We ran r²SCAN ΔSCF on r²SCAN+rVV10 geometries on a surface Zr atom (bonded to 6 O, and to N of the adsorbate; 1.3 Å below the adsorbate-free surface's top heavy atom) beside intact adsorbed pyridine on pristine monoclinic ZrO2(-111) (areal coverage of 0.75 per square nanometer) (remark: its lab check passed, but had no case like this; less sure for a transition metal in a compound) and found that its ΔBE(Zr 3d5/2) vs. the substrate peak is -0.01 eV, its initial-state contribution to the substrate-referenced zirconium 3d5/2 binding-energy shift is -0.05 eV and its core-hole screening contribution to the Zr 3d5/2 BE shift relative to the substrate signal is 0.04 eV.